Simulation summary

Crystal	Space group	Method	Result
FeCoSe4	P2_1/c	HSE	calculated band gap 0.14 eV
AlMg3Sr2	R-3m	r²SCAN	reflectance (450 nm) 53 %; reflectance (550 nm) 68 %; reflectance (633 nm) 73 %; reflectance (650 nm) 72 %
Pt12Mg3Y	P4/mmm	r²SCAN	resistivity times mean free path along worst axis 13.5 ×10⁻¹⁶ Ω m²
Ga5Au3La2	Ibam	r²SCAN	states at the Fermi level 0.41 per eV per atom
ZrGaF5	P2_1/c	r²SCAN shifted to the HSE06 gap	refractive index at long wavelengths 1.75; electronic permittivity 3.06; refractive index at 589 nm 1.79; birefringence at long wavelengths 0.074; birefringence at 589 nm 0.095; Abbe number 25
C14H10F2O4S2	P-1	r²SCAN+rVV10	energy above hull 350 meV/atom; cohesive energy 4.98 eV/atom; density 1.74 g/cm³
OsCe3I3	P2_1/m	r²SCAN+rVV10	electrons per atom (filled shells, Ce 5d) 2.1; band centre from the valence band top (filled shells, Ce 5d) -2.68 eV; electrons per atom (filled shells, Ce 4f) 1.2; band centre from the valence band top (filled shells, Ce 4f) -0.45 eV; electrons per atom (filled shells, Os 5d) 7.0; band centre from the valence band top (filled shells, Os 5d) -2.17 eV
BiCmCl6	C2	r²SCAN+rVV10	electrons per atom (filled shells, Bi 6s) 2.0; band centre from the valence band top (filled shells, Bi 6s) -8.71 eV; electrons per atom (filled shells, Bi 6p) 1.8; electrons per atom (filled shells, Cm 6d) 1.7; electrons per atom (filled shells, Cm 5f) 7.1; band centre from the valence band top (filled shells, Cm 5f) -1.39 eV